{"formula": "OH adsorbed on bare Ni(100)", "case": "coverage 1.04 per nm², intact", "xc": "RPBE", "d_min(O_ads-Ni_surf) [Å]": 2.15}